Calculations on a substrate-free HfO<sub>2</sub> film with a thickness of 8 cation layers, cut parallel to the (101) plane of the polar Pca21 crystal (polar axis c, at +1.5% biaxial strain, with 1 × (OH⁻ added on the positive face and H⁺ added on the negative face) per 37 Å² cell) with one-shot HSE06 on r²SCAN+rVV10 orbitals and geometries (remark: this method missed its lab check; sensitive to the arrangement of H; the k-mesh can miss a band edge) yield an ionisation energy I from bulk E<sub>v</sub> at the surface with positive bound charge of 8.35 eV and an ionization energy from the bulk VBM at the negative polar surface of 6.71 eV.
With r²SCAN+rVV10, we obtain for a substrate-free ZrO<sub>2</sub> film with a thickness of 8 cation layers, cut parallel to the (111) plane of the polar Pca21 crystal (polar axis c, with 1 × (OH⁻ added on the positive face and H⁺ added on the negative face) per 46 Å² cell) (remark: the same calculation in HSE06 missed its lab check; sensitive to the arrangement of H; the k-mesh can miss a band edge) an ionisation energy I from bulk E<sub>v</sub> at the surface with positive bound charge of 6.93 eV and an ionization energy from the bulk VBM at the negative polar surface of 6.38 eV.
Calculations on an isolated slab with 4 metal-atom layers built from bulk P21/c Hf<sub>0.5</sub>Zr<sub>0.5</sub>O<sub>2</sub> in the (001) orientation (Hf and Zr in alternate planes, with 2 H2O taken up on each face per 27 Å² cell) with r²SCAN+rVV10 (remark: not checked against measurements; sensitive to the arrangement of H; the k-mesh can miss a band edge) yield a depth of the valence band maximum below the higher of the two surface vacuum levels of 6.55 eV, an IP (surface with the lower vacuum level) of 6.37 eV, an electron affinity referenced to the higher of the slab's two vacuum levels of 2.09 eV, an EA (lower-vacuum-level face) of 1.91 eV and a theoretical band gap (counting any surface states) of 4.5 eV.
With r²SCAN+rVV10, we obtain for an isolated slab with 6 metal-atom layers built from bulk P21/c HfO<sub>2</sub> in the (-111) orientation (bare, doped with 1 Nb for Hf and 1 N for O per 44 Å² cell, dopants in the second cation layer) (remark: not checked against measurements; the k-mesh can miss a band edge) an E<sub>vac</sub> − E<sub>VBM</sub> at the surface closest to the dopants of 6.87 eV, an ionization energy at the surface far from the dopants of 6.72 eV, an E<sub>EA</sub> at the dopant-side face of 3.58 eV, a far-side electron affinity of 3.43 eV and a theoretical band gap (counting any surface states) of 3.3 eV.